{"compound": "a-GeSe", "system": "reaction Ge-Se + H2 → Ge-H + H-Se of one molecule with one Ge-Se bond, at one 2.52 Å bond picked as typical, with the attacked Ge bonded to 3 Se, and the leaving Se to 2 Ge at an angle of 109° to the bond, with the molecule beside it, before it reacts", "method": "r2SCAN+rVV10", "remark": "a learned potential made the glass", "distance from the attacked Ge to the leaving Se [Å]": 2.52, "distance from the attacked Ge to the molecule's attacking H [Å]": 2.95, "distance from the molecule's attacking H to the transferred H [Å]": 0.75, "distance from the leaving Se to the transferred H [Å]": 2.64}
{"compound": "amorphous GeSe2", "system": "reaction Ge-Se + H2O → Ge-OH + H-Se of one molecule with one Ge-Se bond, at one 2.4 Å bond picked as typical, with the attacked Ge bonded to 4 Se, and the leaving Se to 2 Ge at an angle of 101° to the bond, with the molecule beside it, before it reacts", "method": "r2SCAN+rVV10", "remark": "a learned potential made the glass", "distance from the attacked Ge to the leaving Se [Å]": 2.40, "distance from the attacked Ge to the molecule's O [Å]": 6.85, "distance from the molecule's O to the transferred H [Å]": 0.97, "distance from the leaving Se to the transferred H [Å]": 6.43}